Simulation summary

Calculations on MnPd [P4/mmm] (+0.75% uniaxial strain along [001]) with GGA-PBEsol yield a mean lateral strain ε_lat of -0.318 %. With r2SCAN meta-GGA, we obtain for tetragonal Pb4ZnS5 [I4] a formation energy per atom of -0.65 eV/atom. With LDA (VWN), we obtain for tetragonal ordered Fe3Sn0.5Si0.5 [P4/mmm] (FM ordering) a magnetic moment of 1.31 μB per atom. Calculations on tetragonal Ni4In5 [I4/mmm] with DFT-LDA yield an electronic density of states near the Fermi level (within about 0.2 eV) of 0.587 states/eV per atom. Calculations on trigonal InSiO3 [P-31m] ([1-100] axis strained uniaxially by -1%) with HSE06 hybrid DFT yield a computed band gap E_g of 3.36 eV. Calculations on monoclinic PbHgS2 [C2/m] with MACE-MPA-0 (machine-learned potential) yield a formation energy per atom of -0.24 eV/atom. Calculations on a freestanding sheet of Sn3S4Se2 with r2SCAN meta-GGA yield an E_vac − E_CBM of 5.18 eV. Calculations on tetragonal Ru2NiGe2 [I4mm] with v2-sregTM yield a computed band gap E_g of 0.00 eV. With rVV10, we obtain for orthorhombic ordered W3Te0.5S1.5 [Amm2] a formation energy per atom of 0.06 eV/atom. With B3PW91, we obtain for NaFeCr2O8 [C2/m] a computed band gap E_g of 2.85 eV. Calculations on Ta5AgIn4 [P4/mmm] (on the lattice of Hf5AgIn4) with r2SCAN meta-GGA yield an average nearest-neighbor distance ⟨d_NN⟩ of 3.055 angstrom and a ⟨d_NN⟩ (Ta site, 12-fold coordination) of 3.090 angstrom. With PET-OMAD-S (machine-learned potential), we obtain for Na2Mg2AsP [P-4m2] (remark: without LO-TO splitting) a top zone-centre optical mode of 297 cm^-1. With PET-OMat-S (machine-learned potential), we obtain for Mg2IrCuO6 [R3] (remark: without LO-TO splitting) a top zone-centre optical mode of 629 cm^-1. Calculations on GeSn8C [R3m] with GGA-PBEsol yield a cell volume per atom of 29.7 Å3/atom. Calculations on trigonal Fe9Al2Zn [P-3m1] with r2SCAN meta-GGA yield a transverse elastic wave velocity in the polycrystal of 2.647 km/s and an elastic Debye temperature θ_D of 387.0 K. With PET-OMat-S (machine-learned potential), we obtain for orthorhombic MoB4 (molybdenum tetraboride) [Immm] a softest optical mode frequency at q = 0 (negative if unstable) of 391.7 cm^-1. With DFT-LDA, we obtain for RhNi3 [Pmmn] a magnetic moment of 0.71 μB per atom. With PET-OMAD-S (machine-learned potential), we obtain for trigonal Ge3Si2C [P3m1] ((10-10) biaxial strain, ε = +1%) a strain energy per atom of 2.159 meV atom⁻¹ and a mean in-plane stress σ_∥ (positive = tensile) of 1.913 GPa. Calculations on Ge4Si5C3 [Pm] (at 12 GPa) with GFN1-xTB (tight binding) yield a computed band gap E_g of 0.00 eV. Calculations on rhombohedral ordered Hf0.75Ti0.25Se2 [R-3m] (external pressure of 6 GPa) with r2SCAN+D3(BJ) yield a length of lattice vector a of 7.210 angstrom, a length of lattice vector c of 17.64 angstrom, a calculated density of 7.622 g/cm³, an average nearest-neighbor distance ⟨d_NN⟩ of 2.576 angstrom, a shortest bond length from Hf to its first coordination sphere of 2.614 angstrom and a maximum distance from Hf to its first-shell neighbors of 2.617 angstrom. Calculations on trigonal CoNiW2P4 [P-3m1] (external pressure of 1.5 GPa) with LAK yield a computed band gap E_g of 0.00 eV. Calculations on Cr2W5 [C2/m] (+2.4% biaxial strain in the (010) plane, other dimensions held) with SevenNet-l3i5 (machine-learned potential) yield a strain energy per atom of 29.57 meV atom⁻¹ and a mean in-plane stress σ_∥ (positive = tensile) of 12.55 GPa. With PET-MAD-S 1.6 (machine-learned potential), we obtain for orthorhombic ordered Ba0.5Ca0.5Mg2As2 [Cmme] a cell volume per atom of 24.6 Å3/atom. With DD-RSH-CAM, we obtain for monoclinic C20H14N2S6 [P2_1/c] (external pressure of 1.5 GPa) a computed E_g^dir of 2.175 eV.